At the PBE0@PBE level, HfSnSSe₃ (P3m1, #156) shows a computed widest band gap in the vicinity of the Fermi level of 1.700 eV and a computed occupied-unoccupied gap of 1.700 eV. At the r2SCAN meta-GGA level, ordered Si₀.₃₇₅Ge₀.₆₂₅ (P-43m, #215) shows a computed widest band gap in the vicinity of the Fermi level of 0.631 eV and a computed occupied-unoccupied gap of 0.631 eV.